First-principles data

tetragonal Y₂IrAl₈ (space group P4/mmm, #123), (103) facet
functional: DFT (r2SCAN)
surface formation energy: 1.4 J m⁻²

orthorhombic BaPdBi (space group Pnma, #62), (101) facet
functional: DFT (r2SCAN)
workfunction: 2.2 eV

HfSeS (space group P3m1)
functional: r²SCAN+D4
E_form: -1.7 eV/atom

monoclinic Zr₂V₂C₃ (space group C2/m, #12)
functional: DFT (r2SCAN)
E_form: -0.8 eV/atom